First-principles data

Formula & System & Theory & Remark & Energy of the transition state relative to the neutral dangling bond alone and NH3 in the gas [eV] & Energy of the final state relative to the neutral dangling bond alone and NH3 in the gas [eV] \\
\hline
silicon dangling bond back-bonded to three oxygen atoms near the interface of SiO2 with Si(110) & 4.3 Å into the amorphous SiO2 from interface 2, total charge 0, reaction: Si• + NH3 → Si-NH2 + H & HSE06 hybrid DFT & one path at one site in one model; the bonds that change differ from those named; an end point may not be fully relaxed; not checked against measurements & 0.45 & 0.07 \\